Calculated properties

Q: What does ωB97M-V/SMD//B3LYP-D4 give for the aqueous cleavage of the Si-N bond of Si(NH2)3-NHSiF3 (a cluster model of silicon nitride) by OH⁻ (3 further explicit waters, etchant at 1 mol/L, associative path) (remark: this method missed its lab check; ωB97M-V's Si-N barriers are far below those from measured etch rates)?
A: The Gibbs energy barrier at 25 °C (largest rise from the reactants or any minimum reached first) is 68.2 kJ/mol, the log10 of the Eyring rate per bond in s⁻¹ (25 °C, 1 mol/L of etchant) is 0.8 and the log10 of the second-order Eyring rate constant per bond in L mol⁻¹ s⁻¹ (25 °C, dilute limit) is 0.8.

Task: estimate the rev-vdW-DF2 result for Al(C2H5)Cl* → AlCl* + C2H5* on Al-terminated Al3Ti(110) (remark: this method missed its lab check; the top lies below the separated reactants or products).
Answer: activation barrier from the adsorbed reactant 0.40 eV

Q: What does HSE06+D3(BJ) give for near-interface V_O, amorphous HfO2 on 1L WS2 (3-coordinated site (all Hf) in amorphous HfO2, 3.2 Å away from interface 1) (remark: one site in one model; a lower structure may be missing; this method missed its lab check)?
A: The vertical level above valence band of monolayer WS2 (charge +1 to +2) is 0.59 eV, the relaxation energy after the vertical transition (charge +1 to +2) is 1.10 eV and the mass-weighted displacement ΔQ between the charge states (+2/+1) is 5.2 amu^½ Å.

Task: estimate the LAK on r2SCAN geometries result for an In atom (neighbours O at 2.10, 2.11, 2.16, 2.16 and 2.20 Å; nearest metal In at 3.02 Å; 2.45 Å from the defect) at an O vacancy (charge +1; the missing O was bonded to 3 In and 1 Zn; nearest metals Zn at 2.0 Å, In at 2.1 Å, In at 2.5 Å, In at 3.0 Å and Zn at 3.6 Å) in amorphous In-Ga-Zn-O (In:Ga:Zn = 4:2:3) (remark: a learned potential made the glass; it may ionize in a larger cell; this form is never the stable one in HSE06).
Answer: net s spin on the atom (in its PAW sphere) 0.005 electrons, net p spin on the atom (in its PAW sphere) 0.002 electrons and net d spin on the atom (in its PAW sphere) 0.002 electrons

Q: What does r2SCAN+rVV10 give for EtI adsorbed on Ru(0001), with a full layer of H in fcc hollows (molecularly adsorbed at 0.99 per nm²)?
A: The shortest nonbonded distance from adsorbate I to surface Ru is 3.93 Å, the largest change in C-H bond length on adsorption is 0.006 Å, the largest change in I-C bond length on adsorption is 0.002 Å and the largest change in C-C bond length on adsorption is -0.001 Å.

Q: What does rev-vdW-DF2 give for SiF2N(CH3)2* → N(CH3)2* + SiF2* on Si-terminated Mo3Si(110)?
A: The N-Si distance in the transition state (breaking bond) is 2.93 Å, the magnitude of the transition state's imaginary frequency (rigid slab) is 74 cm-1, the net Bader charge on the adsorbate in the transition state is -0.83 e and the zero-point correction to the forward barrier is -0.08 eV.

Q: What does PBEsol on r2SCAN+rVV10 geometries give for a free-standing (011) slab of monoclinic (P21/c) ZrO2 with 8 cation layers (3 H2O adsorbed on each surface per 38 Å² cell) (remark: not checked against measurements; sensitive to the arrangement of H)?
A: The magnitude of the difference between its faces' vacuum levels is 0.00 eV.

Task: estimate the HSE06 result for near-interfacial oxygen vacancy in the GeO2/Ge(001) system (5.1 Å into the amorphous GeO2 from interface 2, total charge 0, reaction: Ge-Ge + H2 → Ge-H + H-Ge) (remark: one path at one site in one model; may include a change elsewhere in the stack; not checked against measurements).
Answer: energy of the initial state relative to the neutral site alone and H2 in the gas 0.07 eV, energy of the transition state relative to the neutral site alone and H2 in the gas 1.62 eV and energy of the final state relative to the neutral site alone and H2 in the gas -0.95 eV

Task: estimate the LAK result for interstitial O in a stack of amorphous ZrO2 between TiN(001) electrodes (3.2 Å inside the electrode from interface 1, 8.6×10¹³ per cm²) (remark: one site in one model; the oxide holds a little charge at the Fermi level; only its sign was checked against measurements).
Answer: shift of the electron barrier (positive if the effective work function rises) -0.03 eV

Q: What does rev-vdW-DF2 give for the band of the As-H stretch of AsH2 bonded to Si (the lower in wavenumber of 2 such; one mode per cell) at the reacting site after the step AsH3(g) → AsH2* + H* (at neighbouring atoms of two dimers in one row (bare Si and bare Ge)) on clean Si(001)-2×1 (2.4 nm² cell) (remark: the product may have lower forms)?
A: The mean length of the stretching bonds is 1.543 Å.

Q: What does HSE06 on r2SCAN geometries give for an extra Ru atom in amorphous Ga2O3 (Fermi level at mid-gap) (remark: not checked against measurements; a learned potential made the glass)?
A: The most stable charge state is 3 e.

Q: What does transition-state theory on r2SCAN+rVV10 give for the reaction C5H7O2* + H2 → Hacac + H* at a full inhibitor layer of acetylacetone (enol) (bound by Hacac + OH* → C5H7O2* + H2O; 2.8 per nm²) on wurtzite CoO(0001) with 5.7 bridging OH per nm² (a model of cobalt's native oxide) (1.40 nm² cell, gas at 10 Pa) (remark: this method missed its lab check on layers' densities and losses; a higher saddle may lie on the way)?
A: The Arrhenius activation energy of the reaction from the adsorbed state (250 °C) is 1.30 eV, the log10 of the prefactor of the reaction from the adsorbed state in s⁻¹ (250 °C) is 11.7, the log10 of the rate constant of the reaction from the adsorbed state in s⁻¹ (250 °C) is -0.9, the log10 of the reverse rate constant in s⁻¹ (250 °C) is 12.8 and the log10 of the reaction probability per collision (250 °C) is -16.0.

Task: estimate the scalar-relativistic CCSD(T) result for an isolated pair of neutral Ne and Sb atoms (lowest electronic state found, relative to the separate atoms) (remark: not checked against measurements).
Answer: interaction energy (1.1 Å apart) 56.62 eV, interaction energy (1.2 Å apart) 35.91 eV, interaction energy (1.3 Å apart) 23.22 eV, interaction energy (1.4 Å apart) 15.38 eV, interaction energy (1.5 Å apart) 10.49 eV and interaction energy (1.6 Å apart) 7.400 eV

Q: What does r2SCAN+rVV10 give for the etch step (*O)2SnF2 + HF(g) + H2O(g) → (*O)SnF3···*OH + H2O(g) (HF adding across the Sn-O back bond, with H2O as the proton's relay; once the site has reacted with 1 HF; Sn in place of the reacting Si atom; the site also has a dative bond to *OH) on α-cristobalite SiO2 cut along the (101) plane and hydroxylated to 4.9 Q³ Si–OH groups per nm² (1.63 nm² surface cell)?
A: The zero-point correction to the reaction energy (from the separated reactants to the separated products) is 0.10 eV.

Task: estimate the RPBE//rev-vdW-DF2 result for Hhfac adsorbed on Rh(111) (Hhfac: hexafluoroacetylacetone (enol)) (remark: the same calculation in rev-vdW-DF2 missed its lab check).
Answer: adsorption energy (negative if bound) 0.16 eV and formation energy (against H2O(g), CH4(g), HF(g) and H2(g)) 11.49 eV

Q: What does B2GP-PLYP-D3(BJ)//ωB97X-D3(BJ) give for the gas-phase electron-impact dissociative ionization e + FeBr(CO)4 → FeBr(CO)3⁺ + CO + 2e (remark: not checked against measurements)?
A: The thermochemical threshold energy at 0 K is 9.69 eV.

Task: estimate the r2SCAN result for a Ga atom (bonded to 4 O; 3.61 Å from the defect) at an O vacancy (charge 0; the missing O was bonded to 1 In, 1 Ga and 1 Zn; nearest metals Ga at 1.4 Å, Zn at 2.0 Å, In at 2.0 Å, In at 3.3 Å and Zn at 3.4 Å) in amorphous In-Ga-Zn-O (In:Ga:Zn = 2:3:1) (remark: not checked against measurements; a learned potential made the glass; with the core hole its sign may differ).
Answer: initial-state Ga 1s binding-energy shift (relative to its element's mean in the defect-free film) -0.40 eV and initial-state Ga 1s binding-energy shift (relative to the same atom without the defect) 0.17 eV

Q: What does HSE06 on r2SCAN geometries give for an added Zn atom in a-Al3O3N (charge state +2, E_F at midgap, averaged over the lowest-energy site of each cell) (remark: not checked against measurements; a learned potential made the glass; the glass settled further in some cells)?
A: The solution energy (against a free Zn atom) is -0.32 eV.

Q: What does HSE06-D3(BJ)//r2SCAN+rVV10 give for the reaction O-HfI3* + H2O → O-HfI2(OH)* + HI (co-reactant's ligand exchange; following O-H* + HfI4 → O-HfI3* + HI; the grafted Hf is bonded to two O and one OH of the surface) on hydroxylated monoclinic-phase HfO2 (-111), OH site density 2.3 per nm² terminal plus 2.3 per nm² bridging (1.31 nm² surface cell) (remark: not checked against measurements)?
A: The adsorption energy before reaction (negative if bound) is -1.67 eV, the reaction energy (from the separated reactants to the separated products) is 0.39 eV, the reaction energy (from the separated reactants to the separated products, at the best site found) is 0.36 eV, the reaction energy (from the separated reactants to the adsorbed products, before desorption) is -0.31 eV and the desorption energy of the gaseous product is 0.70 eV.

Q: What does dielectric-dependent range-separated hybrid r2SCAN give for substitutional Pd on the Mo site in freestanding 2H-MoTe2 monolayer (remark: the defect holds the carrier little better than the perfect sheet does; such values missed their lab check)?
A: The transition level above valence band (-1/-2) is 1.85 eV, the transition level below conduction band (-1/-2) is 0.05 eV and the transition level relative to the vacuum level (-1/-2) is -3.55 eV.

Task: estimate the ωB97M-V/SMD//B3LYP-D4 with no outer waters and a literature proton hydration energy result for the aqueous half-reaction [RuF(OH)(H2O)4]²⁺ + e⁻ ⇌ [RuF(OH)(H2O)4]⁺ (remark: this method missed its lab check; the method's mean absolute error on like measurements is 0.49 V).
Answer: standard reduction potential vs SHE 1.78 V

Q: What does PBEsol give for Sn_4 cluster on graphene (most favorable adsorption geometry found, cluster unreacted with the surface) (remark: the same calculation in r2SCAN+rVV10 missed its lab check)?
A: The binding energy per atom against isolated adatoms (positive if bound) is 2.11 eV, the energy to detach one atom as an isolated adatom is 3.50 eV and the energy to split into adsorbed clusters of 2 and 2 atoms is 4.26 eV.

Task: estimate the transition-state theory on PBEsol with r2SCAN+rVV10's prefactor result for a single Cu adatom on Cu(100) with Sn in a quarter of its top layer (remark: not checked against measurements; the adatom is partly embedded, or the surface buckles under it; probably depends on the cell's size; the added element's arrangement is assumed; the prefactor is assumed, and may be tenfold off).
Answer: rate per path of exchange with a surface atom (25 °C) 220000 s⁻¹, rate per path of exchange with a surface atom (100 °C) 7e+06 s⁻¹, rate per path of exchange with a surface atom (250 °C) 3.6e+08 s⁻¹ and rate per path of exchange with a surface atom (400 °C) 3.1e+09 s⁻¹

Task: estimate the r2SCAN+rVV10 result for NH2 on the bare CoSi2(111) surface, terminated by a complete Si-Co-Si trilayer (molecularly adsorbed at 0.91 per nm²).
Answer: deformation energy of the surface 0.20 eV, deformation energy of the adsorbate 0.05 eV, interaction energy of the deformed adsorbate and surface -3.92 eV, nonlocal dispersion term of the adsorption energy -0.14 eV, zero-point energy change on adsorption 0.22 eV and highest harmonic wavenumber of the adsorbate 3563 cm-1

Q: What does r2SCAN give for bulk GaAs (F-43m) in which S substitutes for 6.25% of the As (N_S = 1.4×10²¹ cm⁻³) (periodic charge-neutral doping, pristine r2SCAN lattice constants, SOC not included) (remark: not checked against measurements)?
A: The dopant scattering potential for electrons (rms matrix element times cell volume, between states 1.11 Å⁻¹ apart and 0.41 eV from the band edge) is 50 eV Å³.

Q: What does PBE0-D3(BJ)//ωB97X-D3(BJ) give for the gas-phase dissociative electron attachment e⁻ + InCl(NEtMe) → In(NEtMe) + Cl⁻ (remark: not checked against measurements)?
A: The thermochemical threshold energy at 0 K is -1.00 eV.

Task: estimate the ωB97M-V//ωB97X-D3(BJ) result for gaseous AsBr (name: arsenic monobromide).
Answer: change in the cation's energy on relaxing from the neutral's geometry -0.13 eV and change in the anion's energy on relaxing from the neutral's geometry -0.13 eV

Q: What does LAK give for Ti on Hf's site in a stack of amorphous HfO2 between TiN(001) electrodes (2.1 Å from the electrode's outer plane at interface 1, at a site bonded to 1 N + 5 O, 8.6×10¹³ per cm²) (remark: one site in one model; only its sign was checked against measurements)?
A: The shift of the electron barrier (positive if the effective work function rises) is 0.16 eV.

Task: estimate the r2SCAN result for a +2 charged peroxide defect (self-trapped holes) in amorphous InGaZnO4 with a low density of 5.53 g cm⁻³ (within a few Å of a VBM O site, initial bond lengths: O–Zn 1.89 and 1.91 Å, O–In 2.13 Å) (remark: a learned potential made the glass; not checked against measurements, and a related check on crystals missed; a single hole may be bound too weakly; one site in one model; the holes would rather be in the valence band).
Answer: effective correlation energy U 0.30 eV

Q: What does rev-vdW-DF2 give for MoF5* + H* → MoF4* + HF* on Mo(110) (remark: this method puts whole depositions too far uphill)?
A: The reaction energy (each species adsorbed separately) is 1.04 eV.

Q: What does RPBE//r2SCAN+rVV10 give for the etch step *TiF + *O + HF(g) + HF(g) → *TiF-F + *O-H + HF(g) (HF splitting its H-F bond over TiF and O, with a second HF as the proton's relay) on fluorinated rutile TiO2(110) surface with 5.2 terminal and 5.2 bridging F atoms per nm² (1.15 nm² surface cell) (remark: not checked against measurements; a better way to the gas may need less; sensitive to the slab's thickness; the surface is metastable, as it has a lower form)?
A: The overall barrier (largest rise from any state to a later one, desorption included) is 1.44 eV.

Q: What does r2SCAN give for a 3C-SiC crystal (F-43m) with 1.5×10²¹ tellurium atoms per cubic centimeter incorporated on 3.12% of its carbon sites (periodically doped with neutral impurities, r2SCAN cell parameters from before doping) (remark: not checked against measurements)?
A: The change from spin-orbit coupling in the Fermi level's depth in the band (undoped host with as many electrons in rigid bands) is 0.000 eV.